Calculated properties

- Ca2MnRhO6 (C2/m): r2SCAN+U worst-axis ρ0λ 35.0 ×10⁻¹⁶ Ω m², current spin polarisation P -100 %
- Ir₆MoTa (P6̄m2): r2SCAN worst-axis ρ0λ 13.0 ×10⁻¹⁶ Ω m²
- GaAu₃Cu₄ (Immm): r2SCAN worst-axis ρ0λ 16.4 ×10⁻¹⁶ Ω m²
- Ga₁₄AgMg (P4/mmm): r2SCAN worst-axis ρ0λ 10.7 ×10⁻¹⁶ Ω m²
- ZnNi₄La (P6̄m2): r2SCAN worst-axis ρ0λ 18.2 ×10⁻¹⁶ Ω m²
- Pd₈Ba₂P (Amm2): r2SCAN worst-axis ρ0λ 64.4 ×10⁻¹⁶ Ω m²
- GaCu₅Zr₆ (Immm): r2SCAN worst-axis ρ0λ 22.2 ×10⁻¹⁶ Ω m², current spin polarisation P -32 %
- Ac2MnScO6 (P4/mmm): r2SCAN+U worst-axis ρ0λ 314 ×10⁻¹⁶ Ω m², current spin polarisation P 100 %